Computed values

SnO2 (space group P3_121, trigonal) by r²SCAN (remark: doubtful: it includes the strain energy of another functional's geometry) → formation energy from the elements -1.46 eV/atom; vs observed: SnO2 (P42/mnm): formation enthalpy -580.8 kJ/mol (298 K, combustion calorimetry)
Ge2BiSbTe4Se (space group Cm, monoclinic) by PBE → formation energy from the elements -0.12 eV/atom
alpha-ZrSi (space group Pnma) by PW91 (remark: doubtful: it includes the strain energy of another functional's geometry) → formation energy from the elements -0.92 eV/atom; vs observed: formation enthalpy -35 kcal/mol (B27 orthorhombic)
Li2AgP (space group P6_3/mmc, hexagonal) by revPBE (remark: doubtful: it includes the strain energy of another functional's geometry) → formation energy from the elements -0.48 eV/atom